DFT results

Formula  Case  Functional  Remark  Result
tetragonal (P42/nmc) phase of Hf$_{0.5}$Zr$_{0.5}$O$_2$ doped with Gd on 6.25% of cation sites, with 1.56% of the O sites vacant for charge compensation  clamped to the polar phase's (111) plane at +1% biaxial strain, in its own lowest orientation, one quasi-random Hf15Zr15Gd2O63 cell  DFT-LDA  the same calculation in r2SCAN+rVV10 missed its lab check; the tetragonal cell is distorted, and is tetragonal only on average  mean static permittivity (at fixed strain) 40.4; static permittivity normal to the film (at fixed strain, with its fourfold axis at about 55° to the film's normal) 32.9; lowest principal static permittivity (at fixed strain) 22.5; middle principal static permittivity (at fixed strain) 39.7; highest principal static permittivity (at fixed strain) 58.9
rutile TiO2 with 1 Ge for Ti in 8 formula units  (101) film clamped to the lattice of SnO2, space group P1, the ideal rutile cell's axes, single domain at 0 K and fixed strain  r2SCAN+rVV10 with PBEsol's Born charges and ε∞  this method missed its lab check; the cell is polar, so this may be a frozen ferroelectric's response; undoped rutile TiO2 comes out much too soft  mean static permittivity 68.2; static permittivity normal to the film 71.7; static permittivity along a 61.5; static permittivity along b 64.0; static permittivity along c 79.1
rutile TiO$_2$/HfO$_2$ (001) superlattice  3 and 3 cation planes in turn, stress-free, space group Pm, the ideal rutile cell's axes a ≤ b, single domain at 0 K and fixed strain  r2SCAN+rVV10 with PBEsol's Born charges and ε∞  this method missed its lab check; functionals give different space groups; the cell is polar, so this may be a frozen ferroelectric's response; undoped rutile TiO2 comes out much too soft  mean static permittivity 97.5; static permittivity normal to the layers 63.0; static permittivity along a 135; static permittivity along b 94.0; static permittivity along c 63.0
tetragonal (P42/nmc) HfO2 with Cd on 3.12% of the cation sites and compensating vacancies on 1.56% of the O sites  stress-free, one quasi-random Hf31CdO63 cell  DFT-LDA  the same calculation in r2SCAN+rVV10 missed its lab check; the cell is held, and may deform if free; linear only in small fields; functionals disagree widely  mean static permittivity (at fixed strain) 59.9; lowest principal static permittivity (at fixed strain) 19.5; middle principal static permittivity (at fixed strain) 74.4; highest principal static permittivity (at fixed strain) 85.8
8-formula-unit anatase TiO$_2$ supercell with 1 Hf substituted for Ti  (001) film at -2% biaxial strain, space group P-42m, the ideal anatase cell's axes a ≤ b, single domain at 0 K and fixed strain  DFT (PBEsol)  the same calculation in r2SCAN+rVV10 missed its lab check; its symmetry isn't settled  mean static permittivity 37.7; static permittivity normal to the film 26.3; static permittivity along a 43.4; static permittivity along b 43.4; static permittivity along c 26.3
tetragonal (P42/nmc) phase of Hf$_{0.5}$Zr$_{0.5}$O$_2$ doped with Ga on 6.25% of cation sites, with 1.56% of the O sites vacant for charge compensation  clamped to the polar phase's (111) plane at -1% biaxial strain, in its own lowest orientation, one quasi-random Hf15Zr15Ga2O63 cell  r2SCAN+rVV10  this method missed its lab check; the tetragonal cell is distorted, and is tetragonal only on average  mean static permittivity (at fixed strain) 36.0; static permittivity normal to the film (at fixed strain, with its fourfold axis at about 55° to the film's normal) 38.7; lowest principal static permittivity (at fixed strain) 18.9; middle principal static permittivity (at fixed strain) 42.4; highest principal static permittivity (at fixed strain) 46.7
perovskite (SrTiO$_3$)_8 cell with Sc occupying 1 and Nb occupying 1 of the Ti positions  lowest arrangement found, stress-free, space group P1, pseudocubic axes a ≤ b ≤ c, single domain at 0 K and fixed strain  DFT (PBEsol)  the same calculation in r2SCAN+rVV10 missed its lab check; a very soft mode makes the permittivity uncertain along one axis; functionals disagree over twofold along one direction; functionals give different space groups; the cell is polar, so this may be a frozen ferroelectric's response; omits the quantum motion that keeps real SrTiO3 non-polar  mean static permittivity 162; static permittivity along a 213; static permittivity along b 201; static permittivity along c 72.1
P42/nmc-phase ZrO$_2$ with 6.25% La and 6.25% Y cation substitution, compensated by vacancies on 3.12% of the O sites  stress-free, one quasi-random Zr28La2Y2O62 cell  DFT-LDA  the same calculation in r2SCAN+rVV10 missed its lab check  mean static permittivity (at fixed strain) 32.3; lowest principal static permittivity (at fixed strain) 25.4; middle principal static permittivity (at fixed strain) 32.2; highest principal static permittivity (at fixed strain) 39.5
polar o-Hf$_{0.5}$Zr$_{0.5}$O$_2$ with 3.12% of the cations replaced by Zn and 1.56% of the O sites left vacant as compensation  (001) film at -2% biaxial strain, one quasi-random Zr16Hf15ZnO63 cell  DFT (PBEsol)  not checked against measurements  mean static permittivity (at fixed strain) 23.4; static permittivity normal to the film (at fixed strain) 26.3; mean optical permittivity 5.31; static permittivity along the long axis a (at fixed strain) 20.0; static permittivity along b (at fixed strain) 24.0; static permittivity along the polar axis c (at fixed strain) 26.3
germanium and titanium co-doped tetragonal-phase Hf$_{0.5}$Zr$_{0.5}$O$_2$ (P42/nmc), at 3.12% and 3.12% of cation sites, respectively  stress-free, one quasi-random Hf15Zr15GeTiO64 cell  DFT-LDA  the same calculation in r2SCAN+rVV10 missed its lab check; the cell is held, and may deform if free  mean static permittivity (at fixed strain) 42.7; lowest principal static permittivity (at fixed strain) 21.0; middle principal static permittivity (at fixed strain) 51.1; highest principal static permittivity (at fixed strain) 56.1
tetragonal (P42/nmc) phase of HfO$_2$ doped with Cr on 12.5% of cation sites, with 3.12% of the O sites vacant for charge compensation  stress-free, one quasi-random Hf28Cr4O62 cell  DFT (r2SCAN)  the same calculation in r2SCAN+rVV10 missed its lab check; the tetragonal cell is distorted, and is tetragonal only on average  mean static permittivity (at fixed strain) 25.5; lowest principal static permittivity (at fixed strain) 20.7; middle principal static permittivity (at fixed strain) 27.2; highest principal static permittivity (at fixed strain) 28.4
m-phase ZrO$_2$ (space group P21/c) with 12.5% Si on the cation sublattice in a clustered, adjacent-site configuration  stress-free, Zr28Si4O64 cell  DFT-LDA  -  mean static permittivity (at fixed strain) 18.9; lowest principal static permittivity (at fixed strain) 16.3; middle principal static permittivity (at fixed strain) 18.0; highest principal static permittivity (at fixed strain) 22.4
Al-doped rutile TiO$_2$ with 2 Al replacing Ti and 1 O vacancy per 8 formula units  lowest arrangement found, (001) film at +2% biaxial strain, space group Cm, the ideal rutile cell's axes a ≤ b, single domain at 0 K and fixed strain  DFT (PBEsol)  the same calculation in r2SCAN+rVV10 missed its lab check; the cell is polar, so this may be a frozen ferroelectric's response; undoped rutile TiO2 comes out much too soft  mean static permittivity 48.4; static permittivity normal to the film 87.1; static permittivity along a 29.0; static permittivity along b 29.0; static permittivity along c 87.2
HfO$_2$:Ba (3.12 cat%) in the monoclinic P21/c phase with compensating V_O on 1.56% of sites  clamped to the polar phase's (111) plane at -1% biaxial strain, in its own lowest orientation, one quasi-random Hf31BaO63 cell  DFT-LDA  not checked against measurements  mean static permittivity (at fixed strain) 21.1; static permittivity normal to the film (at fixed strain, with its long axis at about 55° to the film's normal, its twofold axis at about 55° to the film's normal and the normal within its acute angle) 19.5; mean optical permittivity 4.95; lowest principal static permittivity (at fixed strain) 15.7; middle principal static permittivity (at fixed strain) 20.6; highest principal static permittivity (at fixed strain) 27.0
polar orthorhombic (Pca21) Hf0.5Zr0.5O2 with Mn on 9.38% of the cation sites and compensating vacancies on 4.69% of the O sites  stress-free, one quasi-random Zr15Hf14Mn3O61 cell  DFT-LDA  the gap is narrow, which makes responses unsure  mean static permittivity (at fixed strain) 25.4; static permittivity along the long axis a (at fixed strain) 21.0; static permittivity along b (at fixed strain) 25.6; static permittivity along the polar axis c (at fixed strain) 29.4
8-formula-unit anatase TiO$_2$ supercell with 2 Zr substituted for Ti  one quasi-random cell, stress-free, space group P-1, the ideal anatase cell's axes a ≤ b, single domain at 0 K and fixed strain  DFT (PBEsol)  the same calculation in r2SCAN+rVV10 missed its lab check  mean static permittivity 55.5; static permittivity along a 85.4; static permittivity along b 54.1; static permittivity along c 27.1
tetragonal (P42/nmc) phase of Hf$_{0.5}$Zr$_{0.5}$O$_2$ doped with Er on 6.25% of cation sites, with 1.56% of the O sites vacant for charge compensation  clamped to the polar phase's (001) plane at -2% biaxial strain, in its own lowest orientation, one quasi-random Hf15Zr15Er2O63 cell  DFT-LDA  the same calculation in r2SCAN+rVV10 missed its lab check  mean static permittivity (at fixed strain) 33.7; static permittivity normal to the film (at fixed strain, with its fourfold axis in the film's plane) 39.6; lowest principal static permittivity (at fixed strain) 22.4; middle principal static permittivity (at fixed strain) 37.9; highest principal static permittivity (at fixed strain) 40.9
monoclinic (P21/c) HfO2 with Ti on 6.25% of the cation sites  clamped to the polar phase's (111) plane at -2% biaxial strain, in its own lowest orientation, one quasi-random Hf30Ti2O64 cell  r2SCAN+rVV10  not checked against measurements; the monoclinic phase is strongly distorted  mean static permittivity (at fixed strain) 21.3; static permittivity normal to the film (at fixed strain, with its long axis at about 55° to the film's normal, its twofold axis at about 55° to the film's normal and the normal within its acute angle) 19.9; mean optical permittivity 4.67; lowest principal static permittivity (at fixed strain) 15.1; middle principal static permittivity (at fixed strain) 20.8; highest principal static permittivity (at fixed strain) 28.0
Sc-doped monoclinic Hf$_{0.5}$Zr$_{0.5}$O$_2$ (P21/c) with 6.25% of cation sites doped, charge-compensating O vacancies on 1.56% of O sites and uncompensated O vacancies on a further 1.56%  stress-free, one quasi-random Hf15Zr15Sc2O62 cell  r2SCAN+rVV10  not checked against measurements  mean static permittivity (at fixed strain) 18.3; mean optical permittivity 4.86; lowest principal static permittivity (at fixed strain) 15.4; middle principal static permittivity (at fixed strain) 19.1; highest principal static permittivity (at fixed strain) 20.4
tetragonal (P42/nmc) phase of HfO$_2$ doped with Sc on 18.8% of cation sites, with 4.69% of the O sites vacant for charge compensation  stress-free, one quasi-random Hf26Sc6O61 cell  r2SCAN+rVV10  this method missed its lab check; the tetragonal cell is distorted, and is tetragonal only on average; nearer to cubic than to tetragonal  mean static permittivity (at fixed strain) 23.6; lowest principal static permittivity (at fixed strain) 21.8; middle principal static permittivity (at fixed strain) 23.3; highest principal static permittivity (at fixed strain) 25.8
Y,Ti-codoped polar orthorhombic (Pca2_1) Hf$_{0.5}$Zr$_{0.5}$O$_2$ with Y on 6.25% and Ti on 3.12% of the cation sites and compensating vacancies on 1.56% of the O sites  stress-free, one quasi-random Zr15Hf14Y2TiO63 cell  hybrid DFT (HSE06)  -  mean static permittivity (at fixed strain) 24.7; static permittivity along the long axis a (at fixed strain) 20.2; static permittivity along b (at fixed strain) 24.9; static permittivity along the polar axis c (at fixed strain) 29.0
Y-doped rutile TiO$_2$ with 2 Y replacing Ti and 1 O vacancy per 8 formula units  lowest arrangement found, (101) film clamped to the lattice of IrO2, space group P1, the ideal rutile cell's axes, single domain at 0 K and fixed strain  DFT-LDA  the same calculation in r2SCAN+rVV10 missed its lab check; the rutile cell is partly reconstructed; the cell is polar, so this may be a frozen ferroelectric's response; undoped rutile TiO2 comes out much too soft  mean static permittivity 37.6; static permittivity normal to the film 44.0; static permittivity along a 30.5; static permittivity along b 29.3; static permittivity along c 52.9
tetragonal (P42/nmc) phase of ZrO$_2$ doped with Gd on 6.25% of cation sites, with 1.56% of the O sites vacant for charge compensation  clamped to the polar phase's (111) plane at -1% biaxial strain, in its own lowest orientation, one quasi-random Zr30Gd2O63 cell  r2SCAN+rVV10  this method missed its lab check  mean static permittivity (at fixed strain) 42.1; static permittivity normal to the film (at fixed strain, with its fourfold axis at about 55° to the film's normal) 49.1; lowest principal static permittivity (at fixed strain) 21.1; middle principal static permittivity (at fixed strain) 42.7; highest principal static permittivity (at fixed strain) 62.6
P21/c-phase HfO$_2$ with 3.12% of the cation sites taken by La and 1.56% of the anion sites taken by F  stress-free, one quasi-random Hf31LaO63F cell  DFT-LDA  -  mean static permittivity (at fixed strain) 17.6; lowest principal static permittivity (at fixed strain) 14.4; middle principal static permittivity (at fixed strain) 18.4; highest principal static permittivity (at fixed strain) 20.1
HfO$_2$:Al (12.5 cat%) in the monoclinic P21/c phase with compensating V_O on 3.12% of sites  clamped to the polar phase's (001) plane at +2% biaxial strain, in its own lowest orientation, one quasi-random Hf28Al4O62 cell  DFT-LDA  not checked against measurements  mean static permittivity (at fixed strain) 17.8; static permittivity normal to the film (at fixed strain, with its long axis in the film's plane and its twofold axis in the film's plane) 19.6; mean optical permittivity 4.79; lowest principal static permittivity (at fixed strain) 14.8; middle principal static permittivity (at fixed strain) 19.0; highest principal static permittivity (at fixed strain) 19.7
rutile-phase TiO$_2$ containing 4 Sc and 4 Ta in place of Ti atoms per 8 formula units  lowest arrangement found, stress-free, space group P-421m, the ideal rutile cell's axes a ≤ b, single domain at 0 K and fixed strain  DFT-LDA  the same calculation in r2SCAN+rVV10 missed its lab check; undoped rutile TiO2 comes out much too soft  mean static permittivity 33.5; static permittivity along a 35.2; static permittivity along b 35.2; static permittivity along c 30.3
yttrium and niobium co-doped tetragonal-phase ZrO$_2$ (P42/nmc), at 3.12% and 3.12% of cation sites, respectively  stress-free, one quasi-random Zr30YNbO64 cell  DFT (PBEsol)  the same calculation in r2SCAN+rVV10 missed its lab check  mean static permittivity (at fixed strain) 51.2; lowest principal static permittivity (at fixed strain) 20.4; middle principal static permittivity (at fixed strain) 63.9; highest principal static permittivity (at fixed strain) 69.3
polar o-HfO$_2$ with 12.5% of the cations replaced by Sc and 3.12% of the O sites left vacant as compensation  (111) film at +2% biaxial strain, one quasi-random Hf28Sc4O62 cell  DFT-LDA  not checked against measurements  mean static permittivity (at fixed strain) 23.4; static permittivity normal to the film (at fixed strain) 22.6; mean optical permittivity 5.07; static permittivity along the long axis a (at fixed strain) 20.7; static permittivity along b (at fixed strain) 23.8; static permittivity along the polar axis c (at fixed strain) 25.6
Ca-doped t-Hf$_{0.5}$Zr$_{0.5}$O$_2$ (P42/nmc) with 3.12% cation substitution, 1.56% charge-compensating and 3.12% uncompensated O vacancies per O site  stress-free, one quasi-random Zr16Hf15CaO61 cell  hybrid DFT (HSE06)  the same calculation in r2SCAN+rVV10 missed its lab check; the tetragonal cell is distorted, and is tetragonal only on average; functionals disagree widely  mean static permittivity (at fixed strain) 33.5; lowest principal static permittivity (at fixed strain) 21.4; middle principal static permittivity (at fixed strain) 37.8; highest principal static permittivity (at fixed strain) 41.3
Hf$_{0.5}$Zr$_{0.5}$O$_2$:Ba (3.12 cat%) in the monoclinic P21/c phase with compensating V_O on 1.56% of sites  clamped to the polar phase's (001) plane at -1% biaxial strain, in its own lowest orientation, one quasi-random Zr16Hf15BaO63 cell  DFT (r2SCAN)  not checked against measurements  mean static permittivity (at fixed strain) 18.8; static permittivity normal to the film (at fixed strain, with its long axis along the film's normal and its twofold axis in the film's plane) 16.2; mean optical permittivity 4.72; lowest principal static permittivity (at fixed strain) 15.7; middle principal static permittivity (at fixed strain) 20.3; highest principal static permittivity (at fixed strain) 20.3
tetragonal (P42/nmc) HfO2 with Al on 6.25% of the cation sites, Ti on 3.12% of the cation sites and compensating vacancies on 1.56% of the O sites  stress-free, one quasi-random Hf29Al2TiO63 cell  r2SCAN+rVV10  this method missed its lab check; the tetragonal cell is distorted, and is tetragonal only on average  mean static permittivity (at fixed strain) 27.1; lowest principal static permittivity (at fixed strain) 19.4; middle principal static permittivity (at fixed strain) 30.4; highest principal static permittivity (at fixed strain) 31.6
TiO$_2$ (rutile phase, 8-f.u. supercell, 6 Ti replaced with Hf)  one quasi-random cell, stress-free, space group Cm, the ideal rutile cell's axes a ≤ b, single domain at 0 K and fixed strain  DFT (PBEsol)  the same calculation in r2SCAN+rVV10 missed its lab check; the cell is polar, so this may be a frozen ferroelectric's response; undoped rutile TiO2 comes out much too soft  mean static permittivity 38.1; static permittivity along a 37.4; static permittivity along b 37.4; static permittivity along c 39.4